With r2SCAN+D3(BJ)-ATM, we obtain for an In_Hf center in trigonal HfZrS2Se2 [P3m1, trigonal] (doped with 25% indium and biaxially strained by +2.4% in the (0001) plane) a calculated largest energy gap near the Fermi level of 0.626 eV and a calculated gap between the highest occupied and lowest unoccupied levels of 0.000 eV.

With DFT-PBE, we obtain for a (100) slab of orthorhombic NaTaO3 [Cmcm, orthorhombic] (10.8 Å thick) a mean nearest-neighbour distance of 1.978 Å, an extent of the slab's atomic coordinates along the surface normal of 9.778 Å and a shortest interatomic distance of 1.791 Å.

With DFT-PBEsol, we obtain for a C_N center (site 3 of 4) in tetragonal Hf8N5 [P-4m2, tetragonal] (1 out of 10) a ΔE_sub of 1.88 eV.

Calculations on a (11-20) slab of trigonal Al3NP2 [P3m1, trigonal] (7.2 Å thick) with DFT-HSE06 yield a calculated minimum direct energy gap of 2.529 eV.